Calculated properties

compound; functional; remark; result
AlGaN (Al content 12.5%)/AlGaN (Al content 87.5%) heterojunction (substrate: AlN(0001)); HSE06 with spin–orbit coupling; -; "Ec(Al0.875Ga0.125N) - Ec(Al0.125Ga0.875N) 1.015 eV; calculated band gap Eg of Al0.125Ga0.875N 3.584 eV; calculated band gap Eg of Al0.875Ga0.125N 5.327 eV"
In0.1875Al0.5625Ga0.25As0.9375Sb0.0625/Ge heterojunction (substrate: Ge(110)); HSE06 with spin–orbit coupling; this method failed a lab check: barrier for electrons; Ec(Ge) - Ec(In0.1875Al0.5625Ga0.25As0.9375Sb0.0625) -0.138 eV